DFT results

iron oxyfluoride (FeOF) in P2_1/c by r2SCAN+U => bulk modulus B 127 GPa
Mg3RuPd2Ga3 in P-62m by DFT-r2SCAN => bulk modulus B 105 GPa
Mg4AuIn2 in I4/mmm by DFT-r2SCAN => bulk modulus B 53 GPa
Y3MoB7 in Cmcm by DFT-r2SCAN => bulk modulus B 172 GPa
GeTa2O6 in Cc by DFT-r2SCAN => bulk modulus B 124 GPa
V4NiGeC2 in P-6m2 by DFT-r2SCAN => bulk modulus B 214 GPa
LaRuIr2Al4 in R-3m by DFT-r2SCAN => bulk modulus B 131 GPa
Y2AgSe in Cmcm by DFT-r2SCAN => bulk modulus B 76 GPa